- Hf3CoSi3 (C2/m), Sb substituting for Si (next to 3 Co, 5 Hf and 1 Si), 5.56% Sb: HSE (remark: doubtful: the average over energy may be far from the value at the Fermi level itself, and can even change the other way) DOS within ~0.4 eV of EF 0.367 states/eV per atom
- ordered Al0.5Ga1.5S2Se (Cm): HSE (remark: doubtful: it includes the strain energy of another functional's geometry) mixing energy relative to Ga2S2Se and Al2S2Se in the I41md structure 1.037 meV/atom
- Bi4AuPd(010) slab (P21/c), film 10.2 angstroms in thickness: PET-OMat-S (machine-learned potential) E_surf 0.29 J m⁻²
- Ga2Rh3V(110) slab (P4/mmm), film 4.0 angstroms in thickness: HSE12s calculated bandgap energy 0.00 eV
- Al5Cu2Ag3 (Cm), Si_Al (next to 1 Ag, 6 Al and 5 Cu), 1 of 15 replaced: GGA-PBEsol energy of substitution 0.56 eV
- AuRa2O3(001) slab (Immm), film 20.1 angstroms in thickness: r²SCAN avg. NN distance rNN 2.323 angstrom, film thickness (nucleus to nucleus) 17.66 angstrom, separation of the closest pair of atoms 2.057 angstrom
- Zr4Nb2C3N3 (C2/m), Bi substituting for Zr, 1 in 12: HSE DOS within ~0.4 eV of EF 0.224 states/eV per atom
- Sc2PBi (P63/mmc), Sn_Bi, 1 of 8 replaced: GGA-PBEsol DOS within ~0.4 eV of EF 0.607 states/eV per atom
- MnCu3Al6 (P3m1): MACE-MPA-0 (machine-learned potential) mean atomic volume 14.8 Å³ per atom
- ordered Mg0.125Hg0.125Zn0.75Se0.125S0.125Te0.75 (Cm): N12 calculated bandgap energy 0.82 eV
- PdNb2(100) slab (Fmmm), film 3.6 angstroms in thickness: HSE WF 3.89 eV
- Bi2IrSc4(101) slab (I4/mcm), film 12.3 angstroms in thickness: HSE WF 3.61 eV
- Na2In2SiS6 (Cc), Sb substituting for S (site 1 of 6), 1 in 24: LDA cell spin magnetic moment 1 μ_B, highest spin moment of any atom 0.866 μ_B
- Nb5Ta6 (C2/m), Nb_Ta (q = 0) (site 1 of 3), 33-atom cell, Ta-rich growth conditions: r²SCAN E_f -0.02 eV
- Zn3La5 (P4/mmm), Zn_i (q = 0), supercell of 32 atoms: r²SCAN DOS within ~0.4 eV of EF 0.969 states/eV per atom
- VCsSe3(110) slab (C2221), film 12.9 angstroms in thickness: MACE-MPA-0+D3(BJ) (machine-learned potential) (remark: doubtful) E_surf 0.30 J m⁻²
- CuPdCa3, slab model of the (010) surface, roughly 8 angstroms thick, using the ordered phase's crystallographic axes: GGA-PBEsol cell length a 7.783 angstrom, cell length b 8.231 angstrom, avg. NN distance rNN 2.779 angstrom, thickness d from the bottommost to the topmost atom 6.977 angstrom
- AlZnNi4Hf2 (P-3m1): HISS DOS within ~0.4 eV of EF 0.444 states/eV per atom
- CoNdGe2(001) slab (Cmcm), film 4.1 angstroms in thickness: GGA-PBEsol E_surf 1.30 J m⁻²
- iron tetraboride (FeB4) (P63/mmc), (10-10) face, film 4.9 angstroms in thickness: GGA-PBEsol DOS within ~0.2 eV of EF 0.379 states/eV per atom, spin polarization near the Fermi level -24.09 %, highest spin moment of any atom 0.850 μ_B
- SnCuZr(11-20) slab (P-6m2), film 4.4 angstroms in thickness: vdW-DF2 (remark: doubtful: it includes the strain energy of another functional's geometry) E_surf 0.91 J m⁻²
- C15 Co2Nb, Pt_Nb, 1 of 8 replaced: r²SCAN DOS within ~0.4 eV of EF 1.061 states/eV per atom, spin polarization near the Fermi level -16.02 %, cell spin magnetic moment 28.2 μ_B, highest spin moment of any atom 1.883 μ_B
- Mo2FeKO8 (P-3), V_Mo (q = 0), supercell of 36 atoms: HSE (remark: doubtful: two programs disagree under PBEsol) calculated widest gap in the density of states around EF 2.647 eV, cell spin magnetic moment 15 μ_B
- InGa5As3Sb3 (Pmm2), neutral Sb vacancy (site 1 of 3), 24-atom cell: GGA-PBEsol calculated highest occupied to lowest unoccupied eigenvalue gap 0.000 eV
- CdCuCsSe2 (Cmme): PET-OMAD-S (machine-learned potential) formation energy from the elements -0.65 eV per atom
- ordered Sn0.5Ge0.5Se0.25Te0.75 (R3m), Bi_Ge (next to 3 Se and 3 Te), 1 of 8 replaced: PET-MAD-S 1.6 (machine-learned potential) energy of substitution -0.22 eV
- Cs3GaF6 (R-3), S substituting for F, 1 in 24: HSE cell length a 7.063 angstrom, c 16.24 angstrom, avg. dopant–NN distance 2.412 angstrom, lattice volume change on a per-atom basis 4.395 %
- palladium trifluoride (PdF3) (P321), Au_Pd (site 1 of 2), 1 of 9 replaced: LDA DOS within ~0.4 eV of EF 0.460 states/eV per atom
- quaternary Heusler SnCoFeTi, Ti_Fe (q = 0), supercell of 32 atoms: GGA-PBEsol (remark: doubtful) DOS within ~0.4 eV of EF 0.650 states/eV per atom, spin polarization near the Fermi level 31.04 %, cell spin magnetic moment 10.02 μ_B, highest spin moment of any atom 1.152 μ_B
- low cristobalite (silica), (001) face, film 8.8 angstroms in thickness: HSE E_surf 2.14 J m⁻² [measured: SiO2 (amorphous): mean surface energy 0.26 J/m² (296 K, total surface energy (enthalpy), heat of solution)]
- Fe15Mn (Pm-3m), V_Fe (q = 0) (site 2 of 4), supercell of 32 atoms: r²SCAN DOS within ~0.4 eV of EF 0.758 states/eV per atom, spin polarization near the Fermi level -58.41 %, cell spin magnetic moment 84.09 μ_B, highest spin moment of any atom 3.390 μ_B
- AsP3 (Cm), two-dimensional (2D) nanosheet, 1L nanosheet: rVV10 formation energy from the elements 0.16 eV per atom